First-principles data

At the HISS level, CsZn4BiAs2 [P4/mmm, no. 123] (uniaxial strain ε = -1% along [001]) shows a frequency of the lowest Γ-point optical mode (negative values denote imaginary frequencies) of -32.77 cm-1. According to SOGGA, ScTi2InC [P4/mmm, no. 123] has a frequency of the lowest Γ-point optical mode (negative values denote imaginary frequencies) of 144.7 cm-1. According to DFT (PBEsol), CuGeP2 [I-42d, no. 122] (+1% isotropic strain within the (001) plane) has a frequency of the lowest Γ-point optical mode (negative values denote imaginary frequencies) of 97.19 cm-1. According to PET-OMat-S (machine-learned potential), ordered BaS0.2Se0.8 [Immm, no. 71] has a frequency of the lowest Γ-point optical mode (negative values denote imaginary frequencies) of 48.84 cm-1.